crystal & case & functional & remark & surface formation energy [J m-2] \\
\hline
rock-salt yttrium nitride(001) & 7.3 Å thick & SCAN & doubtful: it includes the strain energy of another functional's geometry & 1.15 \\
BCT-zinc oxide(100) & 8.3 Å thick & PBEsol & - & 0.67 \\